DFT results

compound; space group; system; theory; result
As4Co6Sr; P-6m2; -; PBE; max. atomic spin moment ms 0.110 μB
ordered Si0.25Ge0.75; P-4m2; (001) plane strained biaxially by +1.2%; Tersoff (force field); lowest ω_opt(Γ) (< 0 if imaginary) 165.9 cm⁻¹
cubic LaAlO3; Pm-3m; +1.6% biaxial strain in the (001) plane; PBEsol+D3(BJ); "energy difference ΔE with respect to the unstrained lattice 6.913 meV/atom; average in-plane stress (tensile positive) 6.327 GPa"
AuAg2Bi2; Cmce; -; PBEsol; "mass density 12.23 g cm⁻³; mean NN distance 2.875 Å; lattice parameter a 10.54 Å; b 8.573 Å; lattice constant c 4.993 Å; average distance from the Bi site to its 9 nearest neighbors 3.190 Å"